First-principles data

* LuSBr (space group Pmmn, orthorhombic), H_i (q = 0) center, 24-atom cell: PBEsol total spin moment per cell 1 μ_B, largest local magnetic moment (spin contribution) 0.284 μ_B
* FeInB2O6 (space group R-3, rhombohedral), Al_In center, 1 in 4: PBEsol+SOC (remark: not the ground state) total spin moment per cell 19.97 μ_B, largest local magnetic moment (spin contribution) 4.050 μ_B, maximum magnitude of the site-projected orbital moment 0.020 μ_B
* Cd7MgTe8 (space group I-42m, tetragonal), vanadium atom occupying a Cd lattice site (site 3 of 3), 1 in 14: r2SCAN+rVV10 total spin moment per cell 3 μ_B, largest local magnetic moment (spin contribution) 2.672 μ_B
* CsClF2 (space group R-3m, rhombohedral), v_F (q = 0) center, 32-atom cell: r2SCAN total spin moment per cell 1 μ_B, largest local magnetic moment (spin contribution) 0.468 μ_B
* MnCrIn2O6 (space group P1, triclinic), P_O center (site 4 of 6), 1 in 18: MS-PBEl total spin moment per cell 20 μ_B, largest local magnetic moment (spin contribution) 3.743 μ_B
* Mo2S3Te (space group Pmm2, orthorhombic), v_Mo (q = 0) center (site 4 of 4), 24-atom cell: DD-RSH-CAM (remark: doubtful) total spin moment per cell 2 μ_B
* manganese(II) oxide (space group R-3m, rhombohedral), Ag_Mn center, under -3.6% of biaxial strain in the (0001) plane, 1 in 14: PBEsol total spin moment per cell 4 μ_B, largest local magnetic moment (spin contribution) 4.282 μ_B
* zinc blende cadmium sulfide, W_Cd center, 1 in 16: mTASK (remark: doubtful) total spin moment per cell 0.003 μ_B, largest local magnetic moment (spin contribution) 0.009 μ_B
* La438 (space group I4/mmm, tetragonal), Ag_Ni center (site 1 of 2), 1 in 6: HSE06 total spin moment per cell 3 μ_B, largest local magnetic moment (spin contribution) 0.878 μ_B
* SnGeSe2 (space group Pmn21, orthorhombic), Al_Sn center, 25% Al: SCAN total spin moment per cell 1 μ_B, largest local magnetic moment (spin contribution) 0.187 μ_B
* Mn2InBiO6 (space group R3, rhombohedral), Sb_Bi center, 1 in 4: vdW-DF-C09 total spin moment per cell 34 μ_B, largest local magnetic moment (spin contribution) 4.363 μ_B
* NiAs-type MgTe (space group P63/mmc), Sn substituting for Te, 1 in 36: M06-SX total spin moment per cell 2 μ_B, largest local magnetic moment (spin contribution) 0.589 μ_B
* MgAl2O4 (space group Cmcm), C substituting for O (next to 3 Al), 4.17% C: PBEsol total spin moment per cell 2 μ_B, largest local magnetic moment (spin contribution) 0.996 μ_B
* AlGa7P7As (space group Cm, monoclinic), v_P (q = 0) center (site 5 of 7), 32-atom cell: HSE06 (remark: doubtful) total spin moment per cell 0.000 μ_B, largest local magnetic moment (spin contribution) 0.000 μ_B
* monocalcium aluminate (space group P21/m, monoclinic), Br_O center (site 3 of 4), 1 in 16: LDA total spin moment per cell 1 μ_B, largest local magnetic moment (spin contribution) 0.231 μ_B
* Ti2LaKO6 (space group P4/mmm, tetragonal), N_O center (site 2 of 3), 16.7% N: WC total spin moment per cell 1 μ_B, largest local magnetic moment (spin contribution) 0.547 μ_B
* orthorhombic LaInO3 (space group Pnma), Re substituting for In, 25% Re: PBEsol total spin moment per cell 2 μ_B
* Yb2FeS4 (space group Fd-3m), neutral Fe vacancy, 28-atom cell: HSE06 (remark: 4f moments left out) total spin moment per cell 14 μ_B, largest local magnetic moment (spin contribution) 3.878 μ_B
* Mg4Zn4S7Se (space group P3m1), Bi substituting for Zn (site 4 of 4), 1 in 12: r2SCAN total spin moment per cell 1 μ_B, largest local magnetic moment (spin contribution) 0.324 μ_B
* Ag2SiS3 (space group P21/c, monoclinic), Pt_Ag center (4-fold site), 1 in 8: LDA (remark: doubtful: the moment doesn't fit the electron count, so bands are partly filled on this k-mesh) total spin moment per cell 0.504 μ_B, largest local magnetic moment (spin contribution) 0.164 μ_B
* reidite (zirconium silicate) (space group I41/a, tetragonal), In_Si center, 1 in 10: LDA total spin moment per cell 0.971 μ_B, largest local magnetic moment (spin contribution) 0.063 μ_B
* AlIn6ScN8 (space group C2/m, monoclinic), Cd_In center (site 2 of 3), 1 in 12: PBEsol (remark: doubtful) total spin moment per cell 0.189 μ_B, largest local magnetic moment (spin contribution) 0.032 μ_B
* strontium tungstate (space group C2/c, monoclinic), In_W center, 1 in 4: r2SCAN+rVV10 total spin moment per cell 3 μ_B, largest local magnetic moment (spin contribution) 0.798 μ_B
* α-PbO2-type germanium dioxide, vanadium atom occupying a Ge lattice site, 1 in 8: vdW-DF2 total spin moment per cell 0.969 μ_B, largest local magnetic moment (spin contribution) 0.891 μ_B